formula, symmetry, case, functional, remark, N(E) within ~0.4 eV of EF [states/eV per atom]
2H-NbSe2, "P6_3/mmc, no. 194", "zirconium atom occupying a niobium lattice site, 1 in 8", DFT (LDA), "doubtful: the cells may differ in a second way, such as a distortion that only some of them made, so their differences needn't come from the stated change", 0.668